rutile TiO2, (111) film clamped to the lattice of RhO2, space group C2/m, the ideal rutile cell's axes a ≤ b by LDA (remark: not checked against measurements; its symmetry isn't settled) -> lattice parameter along the a axis 4.493 Å, b-axis lattice constant 4.493 Å, c-axis lattice constant 2.952 Å, formula unit volume Vfu 29.78 Å3, maximum deviation of the cell angles from 90° 1.6 degrees
an isolated pair of neutral S and Pb atoms, lowest electronic state found by scalar-relativistic r2SCAN -> highest occupied one-electron energy level at an internuclear separation of 0.7 Å -3.62 eV, highest occupied one-electron energy level at an internuclear separation of 0.8 Å -3.36 eV, highest occupied one-electron energy level at an internuclear separation of 0.9 Å -3.45 eV, highest occupied one-electron energy level at an internuclear separation of 1 Å -3.67 eV, highest occupied one-electron energy level at an internuclear separation of 1.1 Å -3.89 eV, highest occupied one-electron energy level at an internuclear separation of 1.2 Å -4.11 eV
O-vacancy defect in an a-In-Zn-O film composition of In:Zn = 5:1 (atomic), 174-atom sample no. 2 by HISS + transition-state theory with r2SCAN prefactors (remark: a learned potential made the glass; not checked against measurements) -> Ea(D) of the defect (q = +2, 100–400 °C) 0.89 eV, log10 of the frequency factor D0 for diffusion in cm²/s, charge +2, 100–400 °C -2.2
defect-free O site near the all-amorphous interface of HfO2 on In2O3, 6.5 Å into the amorphous In2O3 from interface 2, total charge +1, reaction: O-H → H on another O, sought towards the channel's middle by r²SCAN (remark: one path at one site in one model; may include a change elsewhere in the stack; a doubtful saddle; no saddle lies above both ends; only H's modes are counted; not checked against measurements) -> ZPE correction to Ea,fwd with ordinary hydrogen (protium) 0.000 eV, ΔE_ZPE‡ (forward, D) 0.000 eV, ZPVE correction to the reverse reaction barrier with H -0.001 eV, ZPVE correction to the reverse reaction barrier with D -0.001 eV, ZPE correction to the reaction energy (H) 0.001 eV, zero-point vibrational energy (ZPVE) correction to the energy of reaction, deuterium case 0.001 eV
gaseous TaI2, name: tantalum diiodide by binary-encounter-Bethe (BEB) theory on Hartree-Fock orbitals with an ωB97M-V threshold (remark: not checked against measurements; Hartree-Fock's electronic state may differ from DFT's; a ground state's spin is unsure) -> peak value of the total electron ionisation cross-section Q_ion 16.5 Å², electron energy at the peak of the ionisation cross section 53 eV
Hf0.5Zr0.5O2 (polar orthorhombic Pca2₁) doped with Sc on 6.25% of the cation sublattice and charge-balanced by vacancies on 1.56% of O sites, (001) film at -2% biaxial strain, one quasi-random Hf15Zr15Sc2O63 cell, uniform polarization reversal with oxygen crossing the cation planes, through Pbcm by PBEsol (remark: the same calculation in r2SCAN+rVV10 missed its lab check; real films switch at far lower fields) -> Ec (intrinsic, max. path slope, forward) 19.1 MV/cm, intrinsic switching field from the maximum slope of the energy path, backward 19.6 MV/cm
monoclinic HfO2 (P21/c), Na on Hf's site, net spin 1 μB at charge 0 and 0 μB at charge -1, in a metastable form at charge 0 by r²SCAN (remark: such barriers missed their lab check, and real ones can be far lower) -> classical electron-capture energy barrier from the crossing of the configuration-coordinate curves, initial charge 0 2.02 eV
cubic Sc2O3, hydrogen interstitial by DD-RSH-CAM -> closest hydrogen–oxygen distance, charge state +1 0.97 Å, closest hydrogen–scandium distance, charge state -1 2.10 Å
monoclinic ZrO2 (P21/c), interstitial Li, in the lowest form on its migration path by PBEsol (remark: a rival form or path lies close; not checked against measurements) -> algebraically smallest eigenvalue of Pij, the elastic dipole tensor, in the +1 charge state with EF at the valence-band edge (positive if the crystal expands) -2.8 eV, middle eigenvalue of the elastic dipole tensor, charge state +1, EF at the valence band maximum (positive for lattice expansion) 2.1 eV, maximum principal elastic dipole, charge +1, EF − E_VBM = 0 (positive for expansion) 7.1 eV
single Sb atom on freestanding 1T-SnS2 monolayer with one S vacancy in the top S layer by r2SCAN+rVV10 (remark: not checked against measurements) -> through-layer migration barrier for an atom landing on the upper face, relative to its landing site 2.37 eV, bottom-to-top penetration barrier (Eb) from the as-landed adsorbed state 1.63 eV
gas-phase reaction Ti(NMe2)4 + NH3 → Ti(NH2)(NMe2)3 + HNMe2 by r2SCAN-D4//PBE0-D3(BJ) (remark: not checked against measurements; the barrier from the reactants' complex may be much higher) -> ΔH^‡ at 298 K for one step, referenced to isolated reactants 44.5 kJ/mol
gas-phase dissociative attachment (e + Ga(NH2) → NH2 + Ga⁻) by B2GP-PLYP-D3(BJ)//ωB97X-D3(BJ) (remark: not checked against measurements; an atom's spin-orbit lowering may be too small) -> minimum energy thermochemically required for the reaction at 0 K 3.51 eV
a 5-atom Cu cluster on monolayer 1T-SnS2, lowest form found, unreacted with the surface by r2SCAN+rVV10 (remark: this method missed its lab check; a much lower form may have been missed; rests on an intact structure that is metastable against reacting with the surface) -> energy to split into supported clusters of 3 and 2 atoms 0.66 eV
B- and P-doped silica glass with B:P:Si = 3:2:14 (simulated as Si28B6P4O75), reaction Si-O + HF → Si-F + H-O of one molecule with one Si-O bond, at one 1.61 Å bond picked as typical, with the attacked Si bonded to 4 O, and the leaving O to 2 Si at an angle of 137° to the bond by transition-state theory on r2SCAN+rVV10 (remark: not checked against measurements; the glass is a bond-switching model; the highest of 2 saddles; rough, as the saddle's unstable mode wasn't resolved; no tunnelling or back reaction) -> base-10 logarithm of the ZPE-inclusive rate prefactor in s⁻¹ at 900 °C 11.8
[Ru(C3H5O3)(H2O)4]²⁺ in aqueous solution, octahedral, doublet, ligand bound by 1 alcohol OH and 1 carboxyl O, protonated at coordinated alcohol O; ligand, in any protonation state: L-lactate by ωB97M-V/SMD//B3LYP-D4 with no outer waters -> highest occupied molecular orbital (HOMO) energy -10.199 eV, LUMO energy (may be a diffuse state) -1.491 eV, gas-to-solution transfer energy (continuum solvent model) -1022.9 kJ/mol, dipole moment relative to the centre of mass 20.23 D
HBr on clean Pt(111), coverage 0.94 per nm², reacted: split into Br (on Pt) and H (on Pt), 1 Br-H bond opened by r2SCAN+rVV10 -> Bader charge of the adsorbate, summed over its original atoms -0.12 e, adsorbate-induced work function change -0.33 eV
amorphous InGaZnO4 of low density (5.53 g/cm³), O atom (bonded to 1 In, 1 Ga and 2 Zn; 2.92 Å from the defect) at an O vacancy (charge 0; the missing O was bonded to 1 In and 2 Ga; nearest metals Ga at 1.6 Å, In at 1.7 Å, Ga at 2.5 Å, Zn at 3.0 Å and Ga at 3.5 Å) by HSE06 on r2SCAN geometries (remark: such values missed their lab check; a learned potential made the glass) -> ¹⁷O quadrupole coupling C_Q (eQV_zz/h) 2.71 MHz
anatase TiO2 with 1 In for Ti and 1 V for Ti in 8 formula units, lowest arrangement found, stress-free, space group Cmm2, the ideal anatase cell's axes a ≤ b by PBEsol on r2SCAN+rVV10 geometries (remark: this method missed its lab check) -> high-frequency dielectric constant along a 6.76, clamped-ion permittivity along the b axis 6.38, high-frequency dielectric constant along c 5.79
isolated neutral O–Te diatomic system, lowest electronic state found, the interaction energy over the bare nuclei's repulsion by scalar-relativistic r2SCAN (remark: not checked against measurements) -> interatomic screening function at 0.5 Å separation 0.0707, interatomic screening function at 0.6 Å separation 0.0477, interatomic screening function at 0.7 Å separation 0.0331, interatomic screening function at 0.8 Å separation 0.0236, interatomic screening function at 0.9 Å separation 0.0170, interatomic screening function at 1 Å separation 0.0114
an interstitial O2 molecule in amorphous In-Ga-Zn oxide (In:Ga:Zn = 1:3:2), at a site beside a void where it rests at charge 0 as a triplet O2 molecule, with O bonded to no metal, and O bonded to no metal by HISS (remark: a learned potential made the glass; not checked against measurements, and a related check on crystals missed; one site in one model) -> Ec − ε(0/-2) 1.34 eV, Ec − ε(0/-1) 0.99 eV, Ec − ε(-1/-2) 1.68 eV
rutile (001) TiO2/GeO2 SL, 1 and 1 cation planes in turn, stress-free, space group Cmmm, the ideal rutile cell's axes a ≤ b by PBEsol on r2SCAN+rVV10 geometries (remark: not checked against measurements) -> site-averaged aa component of the O Born effective charge tensor -2.50 e, mean Born charge of oxygen in the b direction -2.50 e, mean O Born charge Z* parallel to the c axis -3.00 e
amorphous multicomponent oxide with In, Ga and Zn cations in a mole ratio of 2:1:1, O atom (bonded to 2 In and 2 Zn; 3.97 Å from the defect) at an O vacancy (charge 0; the missing O was bonded to 1 Ga and 2 Zn; nearest metals Ga at 1.6 Å, Zn at 1.6 Å, Zn at 2.8 Å, Zn at 3.0 Å and Zn at 3.3 Å) by r²SCAN (remark: not checked against measurements; a learned potential made the glass; with the core hole its sign may differ) -> initial-state chemical shift of the O 1s binding energy from its mean in the defect-free film -0.33 eV, O 1s binding energy shift without final-state effects, relative to the same atom in the absence of the defect -0.35 eV
C (Fd-3m, cubic), substitutional molybdenum, neutral, 2 unpaired electrons by r2SCAN + T-matrix and Boltzmann transport (remark: this method missed its lab check; leaves out scattering by the defect's spin or reorientation) -> κ_lat(300 K) at a defect concentration of 1×10¹⁷ cm⁻³ 2310 W m-1 K-1, κph (T = 300 K, n_def = 1 × 10¹⁸ cm⁻³) 2150 W m-1 K-1, phonon thermal conductivity at room temperature and a defect density of 1 × 10¹⁹ cm⁻³ 1450 W m-1 K-1, lattice thermal conductivity κL (300 K, 1e20 defects/cm³) 467 W m-1 K-1
W(110) (clean surface), reaction Hf(NMe2)4 → C8H23HfN4* + H* (by C-H scission; Hf(NMe2)4 = tetrakis(dimethylamido)hafnium) at a full inhibitor layer of butanethiol (bound by BuSH → C4H9* + S* + ½ H2; 2.7 per nm²), 1.48 nm² cell, gas at 10 Pa by transition-state theory on optB88-vdW//r2SCAN+rVV10 (remark: not checked against measurements; assumes that the H is carried off; with estimated vibrations) -> log10 of the net rate per site in s⁻¹ at 150 °C, for this reaction in the absence of competing ones 0.1, log10 of the net rate per site in s⁻¹ at 250 °C, for this reaction in the absence of competing ones -1.2, log10 of the net rate per site in s⁻¹ at 350 °C, for this reaction in the absence of competing ones -2.1